DFT results

Q: What does HSE06 hybrid DFT give for Ag$_2$MgSnCl$_6$ (R3, #146)?
A: The electron effective mass is 0.80 m_e.